First-principles data

Within r²SCAN, zinc at the tin position (ZnSn) in rutile tin dioxide (defect charge of -2) (remark: such values missed their lab check, which had only other elements) is found to have an initial-state Sn 3d binding-energy shift from the perfect crystal (mean over 2 atoms 3.1 Å from the defect's centre) of -0.98 eV and an initial-state Sn 3d binding-energy shift from the perfect crystal (mean over 3 atoms 3.7 Å from the defect's centre) of -0.74 eV.